CaBe2Ge2-type LaPt₂Ge₂ was studied in DFT-r2SCAN, where its perceptual lightness L* equals 72, its a* equals 8, its yellowness (b*) equals 2 and its chroma in the CIE L*a*b* colour space equals 8.
triclinic FeGa₂SeS₃ [P1] was studied in DFT-r2SCAN, where its average Fe Bader charge equals 1.06 e, its average Ga Bader charge equals 1.25 e, its average Se Bader charge equals -0.76 e and its average S Bader charge equals -0.93 e.
hexagonal Y₈CuIn₃ [P6₃mc] was studied in DFT-r2SCAN, where its electric field gradient Vzz at Cu equals 2.66 ×10²¹ V/m², its asymmetry parameter of the electric field gradient at Cu equals 0.05, its Cu quadrupolar coupling constant CQ (absolute value) equals 14.2 MHz, its position of the highest-frequency peak in the copper NQR spectrum equals 7.09 MHz, its electric field gradient Vzz at In equals -4.38 ×10²¹ V/m² and its asymmetry parameter of the electric field gradient at In equals 0.80.
Within DFT-r2SCAN, monoclinic SrZrSiO₅ [C2/c] is found to have a shear modulus G of 55.8 GPa, an E-modulus of 145 GPa, a Poisson ratio of 0.30, a density ρ of 4.41 g/cm³, an inverse volume compressibility of 113 GPa and an A^U of 2.4.
Within DFT-r2SCAN, monoclinic Hf₂Ti₄N₃S₃ [C2/c] is found to have an enthalpy of formation of -1.73 eV atom⁻¹.
tetragonal Y₅Pd₄Zn [P4/mmm] was studied in DFT-r2SCAN, where its bare Drude plasma energy equals 5.04 eV, its minimum Drude plasma frequency over polarization directions equals 4.67 eV, its lowest-energy plasmon equals 11.29 eV, its LSPR quality factor −ε′/ε″ (λ = 633 nm) equals 0.61, its solar absorptance αs (opaque) equals 40 % and its visible light transmission (VLT) through a 10 nm film equals 48 %.
tetragonal Sr₂MgPd₃Ge₄ [P-4m2] was studied in DFT-r2SCAN, where its average Sr Bader charge equals 1.39 e, its average Mg Bader charge equals 1.53 e, its average Pd Bader charge equals -0.82 e and its average Ge Bader charge equals -0.47 e.
Within r2SCAN+rVV10, triclinic C₄₀H₂₀F₈N₄O₈ [P-1] is found to have a per-atom electron population of the occupied N(2p) states of 3.5, a N 2p-band center vs. VBM (occupied states) of -5.24 eV, a per-atom electron population of the occupied F(2p) states of 5.2 and a F 2p-band center vs. VBM (occupied states) of -6.27 eV.